Dimethylbis(methylcyclopentadienyl)hafnium adsorbed on a full inhibitor layer of aniline (bound by aniline → C6H6N* + ½ H2; 1.9 per nm²) on bare Ru(0001) (1.57 nm² cell) was studied in r²SCAN+rVV10, where its shortest H–Ru distance between the molecule and the surface (H in the molecule, Ru in the surface) equals 2.66 angstrom, its elevation of the precursor's Hf above the highest non-hydrogen atom of the undisturbed layer equals 3.0 angstrom and its Bader net charge of the adsorbate equals -0.04 e.